Simulation summary

## TaO₂(CNO) (#5)
r2SCAN+rVV10 results
ΔHf: -1.28 eV atom⁻¹

## elemental gallium (#63)
r²SCAN results
ΔHf: 0.08 eV atom⁻¹

## potassium tribromide (#166)
HSE06+D3 results
ΔHf: -0.96 eV atom⁻¹

## ScB3C3 (P63/mcm)
r2SCAN+rVV10 results
ΔHf: -0.35 eV atom⁻¹